Computed values

At the PBEsol level, Ga3NiRu2Zr3 (P-62m, hexagonal) shows a formation energy of -0.65 eV per atom.
According to r2SCAN+D3(BJ)-ATM, Ca2Sc3Se6 (C2/m) has a formation energy of -2.12 eV per atom.
According to r²SCAN, a sheet of Co2Se3Ti (P21/m, monoclinic) (1L nanosheet) (remark: doubtful: it includes the strain energy of another functional's geometry) has a formation energy of -0.67 eV per atom.
At the PET-OMat-S (machine-learned potential) level, AlCuZr (P-62m, hexagonal) shows a formation energy of -0.42 eV per atom.
At the r2SCAN+D3(BJ) level, Ca2Ga6Zn (C2/m, monoclinic) (remark: doubtful: it includes the strain energy of another functional's geometry) shows a formation energy of -0.36 eV per atom.
At the PBEsol level, cubic spinel CdIn2O4 shows a formation energy of -1.50 eV per atom.
According to r²SCAN, ordered Zn0.375Cd0.625Te (P1, triclinic) (remark: doubtful: it includes the strain energy of another functional's geometry) has a formation energy of -0.42 eV per atom.
At the PBEsol level, ordered FrNa0.5Li1.5P (Pm, monoclinic) shows a formation energy of -0.42 eV per atom.
At the LDA level, PdNiSn4 (P21/c) (remark: doubtful: it includes the strain energy of another functional's geometry) shows a formation energy of -0.23 eV per atom.
At the HSE06 level, CdCl6CsSc (P312, trigonal) shows a formation energy of -1.97 eV per atom.
According to MACE-MPA-0 (machine-learned potential), Pd2RhV2 (I4/mmm, tetragonal) has a formation energy of -0.31 eV per atom.
At the PBEsol level, GaIrZr4 (I422, tetragonal) shows a formation energy of -0.56 eV per atom.